DFT results

Q: What does rSCAN give for α-Ti (P63/mmc)?
A: The mean Fermi velocity is 2.931 10⁵ m/s.

Task: estimate the MACE-MPA-0 (machine-learned potential) result for Zn2AuGaSe4 (Amm2).
Answer: volume 25.2 Å³ per atom

Q: What does PBEsol give for L10 VRh (-1% uniaxial strain along [100])?
A: The density of states within about 0.2 eV of the Fermi level is 1.072 states/eV per atom, the mean Fermi velocity is 4.512 10⁵ m/s, the energy relative to the unstrained cell is 1.447 meV/atom and the uniaxial stress, positive in tension is -3.604 GPa.

Q: What does HSE06 give for CaZrSeO6 (P312)?
A: The volume is 12.9 Å³ per atom.